Task: estimate the r2SCAN+rVV10 result for SnInNa2 (#187).
Answer: density 3.88 g/cm^3, ΔE vs. competing phases 81 meV/atom, energy of cohesion 2.28 eV per atom and N(EF) 0.18 per eV per atom